{"formula": "Mo", "sg": "Im-3m", "case": "cleavage through a sheet of Ga on Mo sites in the (100) plane, 2.52 Ga per nm² or 1 per 4 primitive cells of the plane, neutral cell, cut between atomic planes 1.58 Å apart", "xc": "r²SCAN", "remark": "this method missed its lab check; r2SCAN probably overstates the clean faces' magnetism", "relaxed ΔW_sep per Ga atom (bulk-to-surface E_seg, negative if embrittling) [eV]": -1.82, "relative shift of the relaxed separation work from the pure-crystal value [%]": -10.8}